{"formula": "chalcocyanite (cupric sulfate)", "case": "(011) surface", "xc": "r²SCAN", "γ_surf [J/m2]": 0.37}